Calculated properties

[mBEEF] Cu1 Ge2 Mg2 Ni1, slab model of the (010) surface, ~12 Å thick ({001} of the parent tetragonal lattice), outermost Mg replaced by Cd: electronic DOS in a window of about ±0.2 eV centered on the Fermi energy = 0.510 states/eV per atom
[GAM] Rh8 W1 (I4/mmm), (100) slab, 8.1 Å slab: electronic DOS in a window of about ±0.2 eV centered on the Fermi energy = 1.290 states/eV per atom
[DFT-r2SCAN] Si3 Ta1 Ti2 (P2/m), (100) slab, 11.2 Å slab (remark: doubtful): electronic DOS in a window of about ±0.2 eV centered on the Fermi energy = 0.581 states/eV per atom
[DFT-PBEsol] Au6Ag5Cu (Immm), (001) surface, 12.1 Å film (remark: doubtful): electronic DOS in a window of about ±0.2 eV centered on the Fermi energy = 0.303 states/eV per atom
[HSE03] Rh3 Zn2 Zr1 (P-3m1), (10-10) slab, 3.8 Å slab (remark: doubtful): electronic DOS in a window of about ±0.2 eV centered on the Fermi energy = 0.555 states/eV per atom
[rMGGAC] Al1 Cr4 (I4/m): electronic DOS in a window of about ±0.2 eV centered on the Fermi energy = 0.596 states/eV per atom
[DFT-PBEsol] Co1 Sn1 Zn1, slab model of the (100) surface, approximately 10 Å thick, indexed in the ordered unit cell, with Mn on the outermost Co sites: electronic DOS in a window of about ±0.2 eV centered on the Fermi energy = 0.653 states/eV per atom, spin polarisation near the Fermi level = -8.61 %, highest spin moment of any atom = 3.050 μ_B
[DFT-PBEsol] C1 Ga1 Ti2 (R-3m), (11-20) slab, 4.6 Å slab: electronic DOS in a window of about ±0.2 eV centered on the Fermi energy = 0.780 states/eV per atom